Nb_W in free-standing monolayer 2H-WS2 under 2% biaxial compressive strain | dielectric-dependent range-separated hybrid r2SCAN | favored charge state with the Fermi energy at the gap centre: -1 e | maximum stable defect charge q_max: 0.00 e | minimum stable charge state: -1 e
melt-quenched amorphous InGaZnO4 (quench rate 3 K/ps), O atom (bonded to 1 In and 3 Zn; 2.66 Å from the defect) at interstitial H (charge -1; as H on metal; nearest metals Zn at 1.6 Å, Zn at 1.8 Å, Ga at 2.8 Å, Ga at 3.0 Å and In at 3.1 Å) | r2SCAN meta-GGA (remark: such values missed their lab check; a learned potential made the glass; usually not the lowest form at this charge) | ¹⁷O C_Q: -2.95 MHz | electric field gradient asymmetry parameter: 0.63
H-terminated Si(100)-(2×1) (one H per dimer atom), loss peak (mostly the Si-H stretch of SiH bonded to three Si) in the infrared difference spectrum (after less before, reacting groups only, field normal to the surface, 20 cm-1 line width) of the step Si-H* + HfCl4 → Si-Cl* + HfHCl3, 1.2 nm² cell | r2SCAN+rVV10 (remark: the product may have lower forms) | wave number (harmonic): 2156 cm-1
aqueous complexation reaction [SnCl3(H2O)3]⁺ + Cl⁻ = [SnCl4(H2O)2]⁰ + H2O | r2SCAN-D4/SMD//B3LYP-D4 with no outer waters (remark: the same calculation in ωB97M-V/SMD missed its lab check; the method's mean absolute error on like measurements is 8.8 log units) | log₁₀ K_bind (25 °C): 13.7
periclase (MgO), Al replacing Mg | r2SCAN meta-GGA | Bader charge of the Al atom in charge state +1: 2.58 e
3C-SiC, Br replacing C | G0W0@r2SCAN + r2SCAN relaxation energies (remark: an unsure finite-size correction; not converged with the cell's size; not checked against measurements) | (2+/3+) thermodynamic transition level above the valence band edge: 1.43 eV
freestanding (011)-oriented HfO2 thin film 8 cation layers thick, cut from the ferroelectric orthorhombic Pca2_1 phase, polar axis c, with 2 H2O taken up on each face per 37 Å² cell | r2SCAN+rVV10 (remark: not checked against measurements) | interlayer spacing between cation layers 7 and 8 (numbered from the positively polarized surface): 1.631 Å
C at an interstitial site of the Σ9(221)[1-10] STGB in RuAl with the CsCl structure, 3.75 solute atoms per nm² | r2SCAN meta-GGA (remark: the solute changed the boundary's structure) | shortest carbon-ruthenium distance: 2.01 Å | shortest carbon-aluminum distance: 2.08 Å | Bader charge on the carbon solute: -1.20 e | normal expansion relative to the clean grain boundary: 0.28 Å
NiSi (Pnma), 0.2 at.% excess Ni | RPBE + transition-state theory with r2SCAN vibrations (remark: the same calculation in r2SCAN missed its lab check on diffusion in compounds; a lower path may exist) | E_a of Si net-transport diffusivity (not tracer) at 300 °C, ∥ c: 1.91 eV | log₁₀ of the c-axis Si diffusivity for net mass transport (not the tracer diffusivity) in cm²/s at 100 °C: -28.0 | log₁₀ of the c-axis Si diffusivity for net mass transport (not the tracer diffusivity) in cm²/s at 300 °C: -19.0 | log₁₀ of the c-axis Si diffusivity for net mass transport (not the tracer diffusivity) in cm²/s at 400 °C: -16.5
Σ11 (110) twist grain boundary in bcc W | RPBE (remark: not checked against measurements) | separation energy: 4.90 J/m2
HfSi (Pnma), C replacing Si | r2SCAN meta-GGA | relaxation volume in a 192-site supercell: -6.8 Å3 | minimum interatomic distance between the defect atom and Hf: 2.29 Å | displacement of the C defect atom from its site center: 0.43 Å | Bader charge of the C defect atom: -1.75 e
the gas-phase dissociative electron attachment e⁻ + SnHF2 → SnF2⁻ + H | r2SCAN-D4//ωB97X-D3(BJ) (remark: not checked against measurements) | 0 K thermochemical limit for the reaction: -0.22 eV
an adlayer of Al(CH3) on Ru(10-15), 1.35 nm² cell | rev-vdW-DF2 (remark: not checked against measurements; a forced packing, past saturation) | E_form per adsorbate (mean, 12.6 nm⁻², reference states Al(s), CH4(g), H2(g)): -0.72 eV
gallium-doped SiGe (F-43m) with a dopant concentration of 2.2×10²⁰ atoms/cm³ (0.926% of the silicon replaced), ordered alloy, periodic array of neutral dopants, at the undoped r2SCAN lattice, site symmetry -43m | r2SCAN meta-GGA (remark: not checked against measurements) | mean Ga nearest-neighbour bond length: 2.417 Å | shift of Ga away from its nominal lattice site: 0.00 Å | mean radius R_1 of the replaced atom's first coordination shell in the dopant-free host: 2.402 Å
fivefold site on the (01-12) surface of GaF3, ligand transfer F* + TiCl4 → Cl* + TiFCl3, which hands Cl to a top Ga atom (originally bonded to 5 F), 2.01 nm² cell | rev-vdW-DF2//r2SCAN+rVV10 (remark: r2SCAN+rVV10 missed its lab check on barriers; no saddle was found; the ligand ends on another atom) | barrier height measured from the adsorbed state: 0.78 eV | overall activation barrier including product desorption (maximum energy increase from any state to a subsequent one): 0.78 eV
amorphous In-Ga-Zn oxide (In:Ga:Zn = 1:2:1), O atom (bonded to 3 Ga and 1 Zn; 3.05 Å from the defect) at an O vacancy (charge +2; the missing O was bonded to 1 In and 2 Ga; nearest metals In at 1.8 Å, Ga at 2.1 Å, Ga at 2.9 Å, Zn at 3.2 Å and Ga at 3.3 Å) | r2SCAN meta-GGA (remark: such values missed their lab check; a learned potential made the glass) | ¹⁷O C_Q: 3.93 MHz | electric field gradient asymmetry parameter: 0.56